Calculated properties

monoclinic WPt6Al6 (Cm, monoclinic), neutral aluminum monovacancy (V_Al) (site 1 of 4), 26 atoms per supercell, pure elements as reference by PBEsol => formation energy 1.88 eV
tetragonal GdRu2Si2 (I4/mmm, tetragonal), gold atom occupying a ruthenium lattice site (Au_Ru), 10% Au-doped by PBE => lattice constant a 4.165 Å, lattice constant c 9.808 Å, mean distance from the doped site to its 4 nearest neighbours 2.524 Å, change in volume per atom 0.450 %